DFT results

Within GGA-PBEsol, Fe2AlSi (space group P4/mmm) is found to have an elastic constant C13 of 151.5 GPa, an elastic constant C33 of 365.7 GPa, an elastic constant C44 of 158.6 GPa, a Poisson's ratio (Hill average) of 0.250, a longitudinal speed of sound in a polycrystal of 7.984 km/s and a transverse speed of sound in a polycrystal of 4.610 km/s.

B3N2P (space group I-4m2, tetragonal) (-1.6% [110] uniaxial strain) was studied in GGA-PBEsol, where its theoretical band gap equals 0.77 eV.

Within r²SCAN, Fe2Ni3 (space group I4/mmm) is found to have a formation energy of -0.08 eV per atom.

ordered CdS0.25Te0.75 (space group P3m1, trigonal) was studied in Hartree-Fock, where its volume equals 35.6 Å³ per atom.